DFT results

Compound	Space group	Functional	Result
tetragonal RuNb$_7$	I4/mmm	r²SCAN	plasma frequency ω$_p$ 6.6 eV; root mean square electron velocity on the Fermi surface 0.59 ×10⁶ m/s; logarithmic moment ω$_{ln}$ of the Eliashberg function 18 meV; root-mean-square phonon energy ħω_2 weighted by electron–phonon coupling 21 meV; λ⟨ω²⟩ 210 meV²; median phonon energy weighted by α²F(ω)/ω 20 meV
orthorhombic NiTiP	Pnma	r²SCAN	plasma frequency ω$_p$ 2.2 eV; root mean square electron velocity on the Fermi surface 0.19 ×10⁶ m/s; N(E$_F$) for both spins 0.62 per eV per atom; Eliashberg coupling constant λ 0.39; transport EPC parameter 0.40; phonon energy ħω where cumulative λ$_{tr}$(ω) reaches λ$_{tr}$/2 22 meV
rhombohedral NiV$_3$Hf$_2$	R$\bar{3}$m	PBEsol + spin-orbit coupling	plasma frequency ω$_p$ 3.1 eV; root mean square electron velocity on the Fermi surface 0.24 ×10⁶ m/s; N(E$_F$) for both spins 0.94 per eV per atom; Eliashberg coupling constant λ 0.54; transport EPC parameter 0.55; phonon energy ħω where cumulative λ$_{tr}$(ω) reaches λ$_{tr}$/2 22 meV
VNi2Zn	P4/mmm	r²SCAN	plasma frequency ω$_p$ 5.1 eV; root mean square electron velocity on the Fermi surface 0.45 ×10⁶ m/s; logarithmic moment ω$_{ln}$ of the Eliashberg function 23 meV; root-mean-square phonon energy ħω_2 weighted by electron–phonon coupling 25 meV; λ⟨ω²⟩ 180 meV²; median phonon energy weighted by α²F(ω)/ω 23 meV
tetragonal Au$_4$Lu	I4/m	r²SCAN	plasma frequency ω$_p$ 5.3 eV; root mean square electron velocity on the Fermi surface 0.86 ×10⁶ m/s; N(E$_F$) for both spins 0.27 per eV per atom; Eliashberg coupling constant λ 0.26; transport EPC parameter 0.26; phonon energy ħω where cumulative λ$_{tr}$(ω) reaches λ$_{tr}$/2 8.5 meV
monoclinic NiMgSi$_2$	P2$_1$/m	r²SCAN	plasma frequency ω$_p$ 5.4 eV; root mean square electron velocity on the Fermi surface 0.77 ×10⁶ m/s; N(E$_F$) for both spins 0.28 per eV per atom; Eliashberg coupling constant λ 0.34; transport EPC parameter 0.36; phonon energy ħω where cumulative λ$_{tr}$(ω) reaches λ$_{tr}$/2 21 meV
orthorhombic molybdenum phosphide	Pnma	r²SCAN	plasma frequency ω$_p$ 3.5 eV; root mean square electron velocity on the Fermi surface 0.38 ×10⁶ m/s; N(E$_F$) for both spins 0.47 per eV per atom; Eliashberg coupling constant λ 0.45; transport EPC parameter 0.47; phonon energy ħω where cumulative λ$_{tr}$(ω) reaches λ$_{tr}$/2 23 meV
MnSn2	I4/mcm	PBEsol	plasma frequency per spin channel 2.0 eV; single-spin density of states at the Fermi energy 0.28 per eV per atom; electron-phonon coupling strength for carriers of either spin 0.39; λ$_{tr}$ (each spin) 0.39